Calculated properties

Compound; Symmetry; System; Method; Result
Ga₂Al₅P₄As₃; No. 160; under biaxial strain of +1% in the (101̄0) plane; HSE06; "calculated minimum direct band gap 2.454 eV; strain energy per atom 2.224 meV/atom; average in-plane stress (tensile positive) 1.694 GPa"
RbInP; No. 12; -; LDA; formation energy per atom -0.47 eV/atom